DFT results

formula & case & theory & r(Al–O) for the bond made in the reaction [Å] & Mayer bond index of the Al-O bond that the reaction creates \\
\hline
reactant complex of the gas-phase ligand exchange Pt(acac)2 + Al(CH3)3 → Pt(acac)(CH3) + Al(acac)(CH3)2 & singlet; acac: acetylacetonate & ωB97X-D3(BJ) & 2.04 & 0.34 \\
the reactant complex of the gas-phase ligand exchange Ni(acac)2 + AlCl3 → Ni(acac)Cl + Al(acac)Cl2 & triplet; acac: acetylacetonate & ωB97X-D3(BJ) & 1.80 & 0.71 \\